{"compound": "Ba2GaWO6", "space_group": "R-3m", "method": "hybrid DFT (HSE06)", "calculated Eg^dir [eV]": 1.24}